DFT results

wurtzite BeSe, 600 K | r2SCAN meta-GGA | frequency ω at which the normalized cumulative κ_L reaches 50% 124 cm⁻¹ | frequency ω at which the normalized cumulative κ_L reaches 90% 174 cm⁻¹
β-Mg₃As₂, 300 K | r2SCAN meta-GGA | frequency ω at which the normalized cumulative κ_L reaches 50% 65 cm⁻¹ | frequency ω at which the normalized cumulative κ_L reaches 90% 155 cm⁻¹
monoclinic Mn₂Si(P₂O₇)₂ (C2/c), 300 K | r²SCAN+U | frequency ω at which the normalized cumulative κ_L reaches 50% 62 cm⁻¹ | frequency ω at which the normalized cumulative κ_L reaches 90% 313 cm⁻¹
YMgScS4 (Imma), at 300 K | r2SCAN meta-GGA | frequency ω at which the normalized cumulative κ_L reaches 50% 48 cm⁻¹ | frequency ω at which the normalized cumulative κ_L reaches 90% 142 cm⁻¹